DFT results

Tc2Al (space group #139), compare: elements by RPBE -> volume in RPBE 14.37 Å³ per atom, formation energy in RPBE -0.397 eV per atom
Mn3Co(010) surface (space group #63) by r2SCAN meta-GGA -> work function 4.65 eV
LiAl3B6O12(OH)4 (space group #160) by HSE06 hybrid DFT -> calculated least direct gap 8.83 eV
CoRu2 (space group #166) by r2SCAN meta-GGA (remark: the magnetic order is undecided) -> magnetic moment 0.62 μB/atom